Calculated properties

| formula | symmetry | functional | result |
|---|---|---|---|
| YPtZn3 | No. 11 | DFT-r2SCAN | principal EFG component V_zz at the Y site 7.85 ×10²¹ V/m²; asymmetry parameter η of the Y EFG tensor 0.04 |
| Ag2GeO2F2 | No. 12 | DFT-r2SCAN | principal EFG component V_zz at the Ag site -5.30 ×10²¹ V/m²; asymmetry parameter η of the Ag EFG tensor 0.75; principal EFG component V_zz at the Ge site 9.29 ×10²¹ V/m²; asymmetry parameter η of the Ge EFG tensor 0.40; absolute value of eQV_zz/h at the germanium nucleus 44.0 MHz; highest ν_NQR(Ge) 7.24 MHz |
| MgZnV2O6 | Cm | r2SCAN+U | principal EFG component V_zz at the Mg site -1.81 ×10²¹ V/m²; asymmetry parameter η of the Mg EFG tensor 0.82; absolute value of eQV_zz/h at the magnesium nucleus 8.73 MHz; highest ν_NQR(Mg) 2.38 MHz; principal EFG component V_zz at the Zn site 9.51 ×10²¹ V/m²; asymmetry parameter η of the Zn EFG tensor 0.54 |
| Zr2BSe | No. 166 | DFT-r2SCAN | principal EFG component V_zz at the Zr site 1.28 ×10²¹ V/m²; asymmetry parameter η of the Zr EFG tensor 0.00; absolute value of eQV_zz/h at the zirconium nucleus 5.44 MHz; highest ν_NQR(Zr) 1.63 MHz; principal EFG component V_zz at the B site 0.05 ×10²¹ V/m²; asymmetry parameter η of the B EFG tensor 0.00 |
| TiNbPd14 | No. 123 | DFT-r2SCAN | principal EFG component V_zz at the Ti site -1.43 ×10²¹ V/m²; asymmetry parameter η of the Ti EFG tensor 0.00; absolute value of eQV_zz/h at the titanium nucleus 8.57 MHz; highest ν_NQR(Ti) 1.84 MHz; principal EFG component V_zz at the Nb site -1.90 ×10²¹ V/m²; asymmetry parameter η of the Nb EFG tensor 0.00 |
| Mn6Co5Ga | No. 65 | DFT-r2SCAN | principal EFG component V_zz at the Ga site 0.45 ×10²¹ V/m²; asymmetry parameter η of the Ga EFG tensor 0.11; absolute value of eQV_zz/h at the gallium nucleus 1.86 MHz; highest ν_NQR(Ga) 0.930 MHz |
| K4TlF5 | No. 87 | DFT-r2SCAN | principal EFG component V_zz at the K site -0.45 ×10²¹ V/m²; asymmetry parameter η of the K EFG tensor 0.14; absolute value of eQV_zz/h at the potassium nucleus 0.661 MHz; highest ν_NQR(K) 0.331 MHz; principal EFG component V_zz at the Tl site -3.51 ×10²¹ V/m²; asymmetry parameter η of the Tl EFG tensor 0.00 |
| La3Zn | No. 123 | DFT-r2SCAN | principal EFG component V_zz at the Zn site -1.33 ×10²¹ V/m²; asymmetry parameter η of the Zn EFG tensor 0.00; absolute value of eQV_zz/h at the zinc nucleus 3.93 MHz; highest ν_NQR(Zn) 1.18 MHz |
| Sr2Rh2Si | No. 15 | DFT-r2SCAN | principal EFG component V_zz at the Si site 3.46 ×10²¹ V/m²; asymmetry parameter η of the Si EFG tensor 0.77 |
| BaCuO2Cl | Cmcm | DFT-r2SCAN | principal EFG component V_zz at the Cl site 0.114 ×10²¹ V/m²; asymmetry parameter η of the Cl EFG tensor 0.71; absolute value of eQV_zz/h at the chlorine nucleus 0.226 MHz; highest ν_NQR(Cl) 0.122 MHz |
| RbCuPaTe4 | No. 11 | r2SCAN+rVV10 | principal EFG component V_zz at the Rb site 1.91 ×10²¹ V/m²; asymmetry parameter η of the Rb EFG tensor 0.68; absolute value of eQV_zz/h at the rubidium nucleus 6.17 MHz; highest ν_NQR(Rb) 3.32 MHz; principal EFG component V_zz at the Cu site -3.35 ×10²¹ V/m²; asymmetry parameter η of the Cu EFG tensor 0.43 |
| TlMnPuBr6 | No. 163 | r2SCAN+U | principal EFG component V_zz at the Tl site -2.06 ×10²¹ V/m²; asymmetry parameter η of the Tl EFG tensor 0.32; principal EFG component V_zz at the Mn site -0.27 ×10²¹ V/m²; asymmetry parameter η of the Mn EFG tensor 0.57; absolute value of eQV_zz/h at the manganese nucleus 2.12 MHz; highest ν_NQR(Mn) 0.602 MHz |
| BaBiAuTe3 | P21/m | r2SCAN+rVV10 | principal EFG component V_zz at the Ba site 3.15 ×10²¹ V/m²; asymmetry parameter η of the Ba EFG tensor 0.78; absolute value of eQV_zz/h at the barium nucleus 18.0 MHz; highest ν_NQR(Ba) 9.86 MHz; principal EFG component V_zz at the Bi site -12.9 ×10²¹ V/m²; asymmetry parameter η of the Bi EFG tensor 0.09 |
| V3W2Mo | No. 65 | DFT-r2SCAN | principal EFG component V_zz at the Mo site -3.87 ×10²¹ V/m²; asymmetry parameter η of the Mo EFG tensor 0.98; absolute value of eQV_zz/h at the molybdenum nucleus 2.06 MHz; highest ν_NQR(Mo) 0.547 MHz |
| Rb3Ag2HgF9 | P-3m1 | DFT-r2SCAN | principal EFG component V_zz at the Ag site 3.42 ×10²¹ V/m²; asymmetry parameter η of the Ag EFG tensor 0.01 |
| KCa(NH2)3 | No. 14 | DFT-r2SCAN | principal EFG component V_zz at the K site -2.03 ×10²¹ V/m²; asymmetry parameter η of the K EFG tensor 0.68; absolute value of eQV_zz/h at the potassium nucleus 2.96 MHz; highest ν_NQR(K) 1.59 MHz; principal EFG component V_zz at the Ca site -2.44 ×10²¹ V/m²; asymmetry parameter η of the Ca EFG tensor 0.41 |
| barium hydroxide iodide | No. 62 | r2SCAN+rVV10 | principal EFG component V_zz at the I site -2.99 ×10²¹ V/m²; asymmetry parameter η of the I EFG tensor 0.17; absolute value of eQV_zz/h at the iodine nucleus 49.7 MHz; highest ν_NQR(I) 14.8 MHz |
| Ti2WSn | No. 123 | DFT-r2SCAN | principal EFG component V_zz at the Sn site 3.06 ×10²¹ V/m²; asymmetry parameter η of the Sn EFG tensor 0.00 |
| C6H10Cl4CuN8 | No. 14 | r2SCAN+rVV10 | principal EFG component V_zz at the Cu site -9.28 ×10²¹ V/m²; asymmetry parameter η of the Cu EFG tensor 0.04; absolute value of eQV_zz/h at the copper nucleus 49.4 MHz; highest ν_NQR(Cu) 24.7 MHz |
| Cs2LiAsS4 | No. 70 | r2SCAN+rVV10 | principal EFG component V_zz at the S site 21.7 ×10²¹ V/m²; asymmetry parameter η of the S EFG tensor 0.02; absolute value of eQV_zz/h at the sulfur nucleus 36.4 MHz; highest ν_NQR(S) 18.2 MHz |
| HfPd12In3 | No. 123 | DFT-r2SCAN | principal EFG component V_zz at the Hf site -0.59 ×10²¹ V/m²; asymmetry parameter η of the Hf EFG tensor 0.00; absolute value of eQV_zz/h at the hafnium nucleus 48.4 MHz; highest ν_NQR(Hf) 10.4 MHz |
| V4GaPN2 | No. 187 | DFT-r2SCAN | principal EFG component V_zz at the N site 0.43 ×10²¹ V/m²; asymmetry parameter η of the N EFG tensor 0.04; absolute value of eQV_zz/h at the nitrogen nucleus 0.214 MHz; highest ν_NQR(N) 0.162 MHz |
| YSnGe | Cmcm | DFT-r2SCAN | principal EFG component V_zz at the Y site -1.64 ×10²¹ V/m²; asymmetry parameter η of the Y EFG tensor 0.94; principal EFG component V_zz at the Sn site -17.7 ×10²¹ V/m²; asymmetry parameter η of the Sn EFG tensor 0.17; principal EFG component V_zz at the Ge site -10.6 ×10²¹ V/m²; asymmetry parameter η of the Ge EFG tensor 0.60 |
| Cd3(TeO3)2Br2 | No. 12 | r2SCAN+rVV10 | principal EFG component V_zz at the Te site -42.4 ×10²¹ V/m²; asymmetry parameter η of the Te EFG tensor 0.23; principal EFG component V_zz at the Br site -10.4 ×10²¹ V/m²; asymmetry parameter η of the Br EFG tensor 0.57; absolute value of eQV_zz/h at the bromine nucleus 77.4 MHz; highest ν_NQR(Br) 40.8 MHz |